Calculated properties

Task: estimate the r2SCAN+rVV10 result for SrBi₂O₄ (C2/m).
Answer: m* of holes at 33° from the a-axis 1.1 m₀, hole eff. mass (b direction) 2.4 m₀ and hole eff. mass (33° from ab-plane normal) 24 m₀

Task: estimate the r2SCAN+rVV10 result for K₃Cr₂P₃S₁₂ (P2₁/c).
Answer: hole eff. mass (b direction) 19 m₀ and a-axis hole mass m_h,a 30 m₀

Task: estimate the r2SCAN+rVV10 result for C8H10MnN12 (P-1).
Answer: a-axis hole mass m_h,a 1.7 m₀

Q: What does r2SCAN give for Mg₂ZrO₄ (C2/m)?
A: The effective mass of holes at 29° to the bc-plane normal is 0.56 m₀, the hole eff. mass (b direction) is 2.0 m₀ and the hole effective mass at 29° from the c axis is 8.5 m₀.

Q: What does r2SCAN give for Y₂ScCrS₆ (P2₁/c)?
A: The hole eff. mass (4° from ab-plane normal) is 0.32 m₀, the m* of holes at 4° from the a-axis is 2.0 m₀ and the hole eff. mass (b direction) is 3.2 m₀.

Q: What does r2SCAN+rVV10 give for MgCd₅Cl₁₂ (C2/m)?
A: The hole eff. mass (5° from ab-plane normal) is 6.0 m₀, the m* of holes at 5° from the a-axis is 8.3 m₀ and the hole eff. mass (b direction) is 8.6 m₀.

Q: What does r2SCAN+rVV10 give for MnScInSe3 (P21/m)?
A: The effective mass of holes normal to the (100) plane is 0.72 m₀, the hole eff. mass (b direction) is 1.0 m₀ and the hole eff. mass (c direction) is 2.0 m₀.

Task: estimate the r2SCAN+rVV10 result for CdBe₄Te₅ (I4̄m2).
Answer: hole effective mass in the ab plane 0.51 m₀ and hole eff. mass (c direction) 0.81 m₀